compound & space group & system & theory & remark & result & measured \\
\hline
La/Nb co-doped tetragonal HfO$_2$ (P42/nmc) with 12.5% La and 12.5% Nb on the cation sites & - & stress-free, Hf$_{24}$La$_4$Nb$_4$O$_{64}$ SQS supercell, one configuration & r2SCAN+rVV10 & the tetragonal cell is distorted, and is tetragonal only on average & effective coordination of La atoms 7.9; mean bond length at La sites 2.426 Å; effective coordination of Hf atoms 6.6; mean bond length at Hf sites 2.142 Å; effective coordination of Nb atoms 4.4; mean bond length at Nb sites 1.923 Å & - \\
Al-doped 4H-SiC (P6₃mc, 1.3×10²¹ cm⁻³, 2.78% of C sites substituted) & - & ordered array of neutral impurities on quasi-cubic (k) sites, 4 nearest-neighbor Si, pure host's r2SCAN lattice, local symmetry 3m, spin-orbit coupling neglected & HSE06 on r2SCAN geometries & not checked against measurements; another form is close in energy, and other methods may prefer it & computed mean energy of the second-lowest minority-spin impurity band in the gap (above the valence band edge) 1.53 eV; computed bottom of the second-lowest minority-spin impurity band in the gap (above the valence band edge) 1.25 eV; computed top of the second-lowest minority-spin impurity band in the gap (above the valence band edge) 2.35 eV; filling of the second-lowest minority-spin impurity band in the gap 75 %; share on Al of the second-lowest minority-spin impurity band in the gap 21 %; 2nd-lowest minority-spin in-gap IB weight on Al's neighbors 31 % & - \\
a-InGaO (In:Ga = 1:1) & - & Ga atom (bonded to 4 O; 3.84 Å from the defect) at an O vacancy (charge 0; the missing O was bonded to 1 In and 2 Ga; nearest metals Ga at 1.7 Å, Ga at 1.7 Å, In at 2.5 Å, In at 2.9 Å and Ga at 3.2 Å) & LAK on r2SCAN geometries & such values missed their lab check; a learned potential made the glass & C_Q(⁷¹Ga) -8.7 MHz & - \\
RhF$_6$ on the mixed aluminum/rhodium-terminated RhAl (110) surface & - & - & rev-vdW-DF2 & some starts fell apart, so it may be short-lived & shortest Rh-Al distance (adsorbate Rh, surface Al) 3.13 Å; shortest F-Al distance (adsorbate F, surface Al) 1.77 Å; largest Rh-F bond length inside the adsorbate 2.13 Å & - \\
BaAg$_5$ & No. 191 & - & RPBE & - & a 6.0159 Å; unit-cell parameter c 4.7154 Å & a = 5.71, c = 4.64 Å (D2d) \\
single gas-phase pair of neutral He and Y atoms & - & state: lowest found, ratio: interaction energy / unscreened nuclear repulsion energy & scalar-relativistic r2SCAN & not checked against measurements & screening function χ at an internuclear separation of 2.2 Å 0.000719; screening function χ at an internuclear separation of 2.4 Å 0.000562; screening function χ at an internuclear separation of 2.6 Å 0.000454; screening function χ at an internuclear separation of 2.8 Å 0.000365; screening function χ at an internuclear separation of 3 Å 0.000287; screening function χ at an internuclear separation of 3.25 Å 0.000207 & - \\
Cl on S's site with added H near the interface of amorphous HfO2 on monolayer MoS2 & - & distance to interface 1 = 1.3 Å, in 1L-MoS$_2$ & r2SCAN+rVV10 & one site in one model; the same calculation in HSE06 missed its lab check & thermodynamic charge transition level ε(+2/+1) relative to the valence band maximum of monolayer MoS$_2$ 1.35 eV; thermodynamic charge transition level ε(+1/0) relative to the valence band maximum of monolayer MoS$_2$ 1.69 eV & - \\
4H-silicon carbide & - & pair made of the Si vacancy and a P-for-Si substitution, S = 1 defect in 4H, Q = -1, occupying Si_h and Si_k, ~Cs symmetry & r2SCAN on HSE06 geometries & such values missed their lab check; not corrected for spin contamination & ZFS parameter D (spin-spin only) 2018 MHz; magnitude of the spin-spin contribution to the fine-structure parameter E 387 MHz & - \\